Computed values

[r²SCAN] YCd2 (space group #191) (remark: the magnetic order is undecided): magnetization M = 0.05 μB per atom